Simulation summary

Y3Pd4Ge4 (space group Immm) / r²SCAN / elastic stiffness constant C11: 196 GPa / elastic stiffness constant C12: 87.5 GPa / elastic stiffness constant C13: 76.2 GPa / elastic stiffness constant C22: 214 GPa / elastic stiffness constant C23: 71.3 GPa / elastic stiffness constant C33: 213 GPa
SrAg4Sb2 (space group R-3m) / r²SCAN / D(EF): 0.12 per eV per atom